DFT results

When a sheet of W2MoS5Se (+1% uniaxial strain along a shortest lattice vector, other dimensions held) is calculated with Stillinger-Weber (force field), the strain energy per atom is 1.066 meV/atom and the σ2D (uniaxial, tensile positive) is 1.177 N/m.
We ran PBEsol on ordered Sn0.25Si0.75 (R3m, No. 160) (+1.5% isotropic strain within the (0001) plane) and found that its strain energy per atom is 5.453 meV/atom and its average in-plane stress (tensile positive) is 2.398 GPa.
We ran GFN1-xTB (tight binding) on ordered Ge0.5Si2.5N4 (Pm, No. 6) (uniaxial [100] strain of -1.6%) and found that its strain energy per atom is 1.830 meV/atom and its uniaxial stress σ (positive in tension) is -3.116 GPa.
We ran MEAM (force field) on NiMnCoFe (Pmmm, No. 47) (uniaxial [100] strain of +1%) and found that its strain energy per atom is 0.466 meV/atom and its uniaxial stress σ (positive in tension) is 1.305 GPa.
We ran PBEsol on neighborite (MgNaF3) (uniaxial [100] strain of +4.5%) and found that its strain energy per atom is 7.167 meV/atom and its uniaxial stress σ (positive in tension) is 4.894 GPa.
When Mo3Al (Immm) (+4.5% shear strain between [010] and [001]) is calculated with PET-OMAD-S (machine-learned potential), the strain energy per atom is 5.556 meV/atom and the shearing stress is 2.618 GPa.
We ran MACE-MPA-0 (machine-learned potential) on CoPt2NiSi4 (Pm) (+1.5% biaxial strain in the (001) plane) and found that its strain energy per atom is 4.719 meV/atom and its average in-plane stress (tensile positive) is 3.635 GPa.
When FeAl3Co4 (P4/mmm, No. 123) (+1% isotropic strain within the (100) plane) is calculated with EAM (force field), the strain energy per atom is 0.868 meV/atom and the average in-plane stress (tensile positive) is 1.101 GPa.
When Ni3PtFe8 (P-3m1, No. 164) (uniaxial [0001] strain of -1.5%) is calculated with MACE-MPA-0 (machine-learned potential), the strain energy per atom is 1.870 meV/atom and the uniaxial stress σ (positive in tension) is -3.245 GPa.
When tetragonal SrSnO3 (I4/mcm) (+1.5% uniaxial strain along [001]) is calculated with PBEsol, the strain energy per atom is 2.026 meV/atom and the uniaxial stress σ (positive in tension) is 3.370 GPa.
We ran MACE-MPA-0 (machine-learned potential) on AgCu2Sb (P3m1) (-0.75% uniaxial strain along [11-20]) and found that its strain energy per atom is 0.089 meV/atom and its uniaxial stress σ (positive in tension) is -0.214 GPa.
We ran LDA on Cd2PI (P3m1, No. 156) (-1.6% isotropic strain within the (0001) plane) and found that its strain energy per atom is 5.254 meV/atom and its average in-plane stress (tensile positive) is -1.791 GPa.
When Si4C3Ge (P6_3mc, No. 186) (uniaxial [0001] strain of -4.5%) is calculated with SCAN, the strain energy per atom is 35.90 meV/atom and the uniaxial stress σ (positive in tension) is -19.73 GPa.
When Mo2SSe2Te (Cm) (+1.2% uniaxial strain along [001]) is calculated with PET-OMAD-S+D3(BJ) (machine-learned potential), the strain energy per atom is 1.352 meV/atom and the uniaxial stress σ (positive in tension) is 1.948 GPa.
When RuTiSr2O6 (I4/m, No. 87) (-0.5% isotropic strain within the (001) plane) is calculated with MACE-MPA-0 (machine-learned potential), the strain energy per atom is 0.453 meV/atom and the average in-plane stress (tensile positive) is -1.179 GPa.
We ran PET-OMat-S (machine-learned potential) on NiPt2ZrSi4 (Pm, No. 6) (uniaxial [001] strain of +2.4%, laterally clamped) and found that its strain energy per atom is 5.196 meV/atom and its uniaxial stress σ (positive in tension) is 4.214 GPa.
We ran PET-MAD-S 1.6 (machine-learned potential) on Ge2CO6 (C2, No. 5) (sheared by +3% between the [010] and [100] axes) and found that its strain energy per atom is 1.179 meV/atom and its shearing stress is 1.071 GPa.
We ran PET-MAD-S 1.6 (machine-learned potential) on ordered Ta0.5Nb0.5SbO5 (Pm, No. 6) (-2.4% isotropic strain within the (001) plane) and found that its strain energy per atom is 15.81 meV/atom and its average in-plane stress (tensile positive) is -7.217 GPa.
We ran CHGNet 0.3.0 (machine-learned potential) on FeNaO2 (R-3m, No. 166) (uniaxial [0001] strain of +1.6%) and found that its strain energy per atom is 0.945 meV/atom and its uniaxial stress σ (positive in tension) is 1.710 GPa.
We ran PET-MAD-S 1.6 (machine-learned potential) on arsenopyrite-type CoSb2 (uniaxial [100] strain of +1%, laterally clamped) and found that its strain energy per atom is 1.225 meV/atom and its uniaxial stress σ (positive in tension) is 1.934 GPa.
We ran PET-OMat-S (machine-learned potential) on Al7Co3Ti6 (Pmm2, No. 25) (sheared by +1.2% between the [100] and [010] axes) and found that its strain energy per atom is 0.667 meV/atom and its shearing stress is 1.216 GPa.
When NbHfO4 (P-4m2, No. 115) (uniaxial [100] strain of -3%) is calculated with MACE-MPA-0 (machine-learned potential), the strain energy per atom is 5.887 meV/atom and the uniaxial stress σ (positive in tension) is -5.601 GPa.
We ran PBE+D3 on LiHS (Ama2, No. 40) (sheared by +2.25% between the [001] and [010] axes) and found that its strain energy per atom is 0.664 meV/atom and its shearing stress is 0.596 GPa.
We ran PET-OMAD-S (machine-learned potential) on Cd4SSe2Te (Pmm2) (-2% uniaxial strain along [010]) and found that its strain energy per atom is 1.570 meV/atom and its uniaxial stress σ (positive in tension) is -0.872 GPa.